At the r²SCAN level, an atomically thin sheet of HfTiSe$_{2}$Te$_{2}$ (remark: doubtful) shows a density of states within about 0.2 eV of the Fermi level of 0.225 states/eV per atom. At the rev-vdW-DF2 level, Ge2Al2Te5 (P-3m1) (on the lattice of Ge2Ga2Te5) (remark: doubtful) shows a density of states within about 0.2 eV of the Fermi level of 0.125 states/eV per atom. At the LDA level, Sc2Ru3Ni3C2 (P-4m2) (+2% biaxial strain in the (001) plane) shows a density of states within about 0.2 eV of the Fermi level of 0.662 states/eV per atom. According to PBE, Ta2AsP (Imm2) (-2.25% biaxial strain in the (001) plane, other dimensions held) (remark: doubtful) has a density of states within about 0.2 eV of the Fermi level of 0.130 states/eV per atom. According to r²SCAN, IrPdSi$_{2}$ (#31) has a density of states within about 0.2 eV of the Fermi level of 0.165 states/eV per atom. According to PBEsol, Ni3Fe3Sn2 (P-6m2) has a density of states within about 0.2 eV of the Fermi level of 0.841 states/eV per atom, a spin polarisation near the Fermi level of -43.44 % and a largest spin moment on one atom of 2.197 μB. At the RPBE level, FeCoPdNi (Pmmm) shows a density of states within about 0.2 eV of the Fermi level of 0.801 states/eV per atom, a spin polarisation near the Fermi level of -62.66 % and a largest spin moment on one atom of 3.043 μB. At the LDA level, Si$_{2}$CGe (#31) (-0.75% equibiaxial strain in (001)) shows a density of states within about 0.2 eV of the Fermi level of 0.120 states/eV per atom. According to PBE, InGaNSb (R3m) has a density of states within about 0.2 eV of the Fermi level of 0.198 states/eV per atom. At the LDA level, BaCoNiAs2 (I-4m2) shows a density of states within about 0.2 eV of the Fermi level of 0.989 states/eV per atom and a spin polarisation near the Fermi level of -10.95 %. At the PBEsol level, AgSb3 (Pm-3m) (on the lattice of AgBi3) shows a density of states within about 0.2 eV of the Fermi level of 0.779 states/eV per atom. According to SCAN, TaMo (#166) has a density of states within about 0.2 eV of the Fermi level of 0.891 states/eV per atom. According to TPSS, ordered Hf$_{0.4}$Ti$_{0.6}$N (#166) has a density of states within about 0.2 eV of the Fermi level of 0.376 states/eV per atom. At the WC level, NiCu$_{7}$ (#225) shows a density of states within about 0.2 eV of the Fermi level of 0.316 states/eV per atom. At the vdW-DF2 level, TiW (#166) shows a density of states within about 0.2 eV of the Fermi level of 1.510 states/eV per atom and a mean Fermi velocity of 3.805 10⁵ m/s. At the revPBE level, CaZn$_{2}$Cu$_{3}$ (#65) (under uniaxial strain of +3% in the [100] direction) (remark: doubtful: the k-mesh, or the interpolation on it, may be too coarse) shows a density of states within about 0.2 eV of the Fermi level of 0.441 states/eV per atom. According to PBE, TiNiGeSi (Pm) (+0.8% biaxial strain in the (001) plane) has a density of states within about 0.2 eV of the Fermi level of 0.612 states/eV per atom, an energy relative to the unstrained cell of 0.957 meV/atom and a mean in-plane stress, positive in tension of 1.304 GPa. At the PBE level, HfNiSi$_{2}$ (#31) (+1% equibiaxial strain in (001)) shows a density of states within about 0.2 eV of the Fermi level of 0.293 states/eV per atom. At the SCAN level, TaTiRu$_{3}$Co$_{3}$ (#99) (-3% equibiaxial strain in (001)) shows a density of states within about 0.2 eV of the Fermi level of 1.089 states/eV per atom. At the r2SCAN+rVV10 level, HfTaSe$_{4}$ (#164) ([11$\bar{2}$0]–[0001] shear strain: +3.6%) shows a density of states within about 0.2 eV of the Fermi level of 0.365 states/eV per atom. According to LDA, MnCoPt$_{4}$Al$_{2}$ (#166) (under an applied pressure of 5 GPa) has a density of states within about 0.2 eV of the Fermi level of 0.964 states/eV per atom, a spin polarisation near the Fermi level of -55.55 % and a largest spin moment on one atom of 3.499 μB. At the LAK level, molybdenum diboride (#194) (+4.5% biaxial strain in (11$\bar{2}$0), no Poisson relaxation) shows a density of states within about 0.2 eV of the Fermi level of 0.182 states/eV per atom. At the WC level, a sheet of NiPS3 (remark: doubtful) shows a density of states within about 0.2 eV of the Fermi level of 0.589 states/eV per atom. At the LDA level, L10 AuCu (#123) (+1% equibiaxial strain in (001)) shows a density of states within about 0.2 eV of the Fermi level of 0.289 states/eV per atom and a mean in-plane stress, positive in tension of 1.109 GPa.